Simulation summary

defect chalcopyrite In2HgTe4 (I-4) was studied in PBEsol+D3, where its formation energy per atom equals -0.27 eV per atom.